With optB88-vdW//rev-vdW-DF2, we obtain for N(CH3)3_ad → CH3N(CH2)CH3_ad + H_ad on Al-terminated γ-TiAl (110) (remark: the same calculation in rev-vdW-DF2 missed its lab check) an activation energy from the adsorbed reactant of 1.64 eV and a transition-state energy relative to the gas-phase reactant of 0.52 eV.
Calculations on a free-standing (001) slab of monoclinic (P21/c) Hf0.5Zr0.5O2 with 6 cation layers (hafnium planes alternating with zirconium planes, each surface having 1 oxygen atom(s) per 27 Å² cell replaced with 2 chlorine atoms apiece) with r2SCAN+rVV10 (remark: not checked against measurements) yield a mean bond length of Cl bound to 1 cation (at the face with the lower vacuum level) of 2.39 Å, a mean Bader charge of Cl bound to 1 cation (at the face with the lower vacuum level) of -0.64 e, a ⟨M–Cl⟩ bond length of 2-coordinated Cl at the lower-vacuum-level termination of 2.62 Å, a mean Bader partial charge of Cl with cation coordination number 2 at the lower-vacuum-level termination of -0.67 e, a ⟨M–O⟩ bond length of 3-coordinated O at the lower-vacuum-level termination of 2.10 Å and a mean Bader partial charge of O with cation coordination number 3 at the lower-vacuum-level termination of -1.28 e.
With RPBE on rescaled r2SCAN geometries, we obtain for a freestanding 0.4 nm (001) film of Mo2N (molybdenum nitride) in #141 (6 atomic layers, 300 K, current along the less conductive in-plane <100> axis) (remark: not checked against measurements) a width-normalised ballistic conductance for a chemical potential shift of -0.2 eV of 1.77 G₀/nm, a width-normalised ballistic conductance for a chemical potential shift of -0.1 eV of 1.36 G₀/nm, a width-normalised ballistic conductance for a chemical potential shift of +0.1 eV of 2.36 G₀/nm and a width-normalised ballistic conductance for a chemical potential shift of +0.2 eV of 2.47 G₀/nm.
With HSE06 on r2SCAN geometries, we obtain for a Zn atom (bonded to 3 O; to 4 O without the defect; 1.85 Å from the defect) at an O vacancy holding one H (charge -1; as H on metal; the missing O was bonded to 1 Ga and 3 Zn; nearest metals Zn at 1.5 Å, Zn at 1.6 Å, Zn at 1.8 Å, Zn at 2.0 Å and Zn at 3.3 Å) in gallium zinc oxide (amorphous, 1 Ga per 2 Zn) (remark: such values missed their lab check; a learned potential made the glass; metals trap two of the electrons, and in HSE06 such forms are almost never as stable as charge +1; the sign means little, as η is near 1) a zinc-67 quadrupolar coupling C_Q of -20.8 MHz.